{"compound": "ordered Ge₀.₂₅Si₀.₇₅O₂", "space_group": "P2/m", "method": "GW (G0W0 from PBE)", "calculated band-gap energy [eV]": 6.55}
{"compound": "In₂SbBi", "space_group": "P4mm", "system": "under biaxial strain of +2.4% in the (110) plane, other dimensions fixed", "method": "LDA", "calculated band-gap energy [eV]": 0.00}
{"compound": "Zr₂CTe₂", "space_group": "I4/mmm", "method": "rev-vdW-DF2", "calculated band-gap energy [eV]": 0.00}
{"compound": "ordered Si₀.₅Ge₀.₅", "space_group": "P3m1", "system": "under biaxial strain of +1.6% in the (0001) plane, other dimensions fixed", "method": "PBEsol0", "calculated band-gap energy [eV]": 1.44, "expt.": "Si0.5Ge0.5 (alloy, amorphous): optical gap 1.43 eV (film, hydrogenated a-Si,Ge:H, about 50 at.% Ge, magnetron sputtered, Tauc plot)"}